Cd$_{2}$AsCl (P$\bar{6}$m2) was studied in PBEsol, where its formation energy equals -0.2 eV/atom. ScBiTi2O6 (R3) was studied in PBEsol (remark: doubtful: it includes the strain energy of another functional's geometry), where its formation energy equals -2.6 eV/atom. Within r²SCAN, PtPdNi$_{2}$Ge$_{4}$ (Pm) is found to have a formation energy of -0.3 eV/atom. Sc5NiSb3 (P63/mcm) was studied in PBE, where its formation energy equals -0.8 eV/atom.